Simulation summary

- ordered K$_{0.25}$Rb$_{0.75}$ClF (Amm2), +1.8% shear, axes [001] and [100]: vdW-DF-C09 E(ε) − E(0) 0.107 meV per atom, shear component of the stress tensor 0.086 GPa
- GeSiO4 (C2221): r2SCAN meta-GGA density 3.180 g/cm³, average nearest-neighbor distance 1.641 angstrom, lattice constant a 7.035 angstrom, b 7.046 angstrom, lattice parameter c 6.942 angstrom
- CoNiW$_{2}$As$_{4}$ (P-3m1): DFT-LDA volume per atom 14.5 Å³ per atom
- PtMnTe$_{4}$ (P2/m): r2SCAN+rVV10 (remark: not the ground state; without LO-TO splitting) top zone-centre optical mode 212 1/cm